N2 O1 Si2, recoil event initiated on the nitrogen sublattice, 200-atom sinoite supercell with a > b > c at 0 K, struck atom 3-fold coordinated by Si, momentum directed away from a bond partner and tilted approx. 3° from that bond, at 60° to the direction of a bonded atom and 14° to the c axis, initial line of flight passing 1.1 Å from the N atom 2.5 Å ahead | r2SCAN molecular dynamics (remark: this method missed its lab check in oxides; from the kinematics of one head-on collision with a free atom) | kinematic threshold energy E_th of incident Xe ions for any lasting lattice damage: 43.1 eV | electron beam energy threshold for any lasting displacement damage: 88.1 keV
ordered In0.5Ga0.5As, recoil event initiated on the arsenic sublattice, CuAu-ordered ZB, first shell 2 Ga and 2 In, 144 atoms per supercell, 0 K, recoil direction [-1 0.25 0.08], 41° off the closest bond, b = 1.6 Å from the Ga atom 1.9 Å downstream | r2SCAN molecular dynamics (remark: not checked against measurements; from the kinematics of one head-on collision with a free atom) | kinematic threshold energy E_th of incident Xe ions for any lasting lattice damage: 17.7 eV | electron beam energy threshold for any lasting displacement damage: 402 keV
hexagonal Ga1 N1 (space group P6_3mc), recoil event initiated on the gallium sublattice, wurtzite, PKA bonded to 4 N, 192-atom supercell at 0 K, recoil along [0.78 0.11 -0.89 -1], 52° from the nearest bond direction, impact parameter 1.1 Å to the Ga atom 4.4 Å ahead | r2SCAN molecular dynamics (remark: not checked against measurements; from the kinematics of one head-on collision with a free atom) | kinematic threshold energy E_th of incident Xe ions for any lasting lattice damage: 31.3 eV | electron beam energy threshold for any lasting displacement damage: 577 keV
B1 N1, recoil event initiated on the nitrogen sublattice, hexagonal BN structure, atom with 3 B neighbours, 192 atoms at 0 K, lattice from r2SCAN+rVV10, recoil direction [-0.1 -0.52 0.62 1] (77° from a bond), passing 1.2 Å from the B atom 3.0 Å along the path | r2SCAN molecular dynamics (remark: not checked against measurements; from the kinematics of one head-on collision with a free atom) | kinematic threshold energy E_th of incident Xe ions for any lasting lattice damage: 68.0 eV | electron beam energy threshold for any lasting displacement damage: 134 keV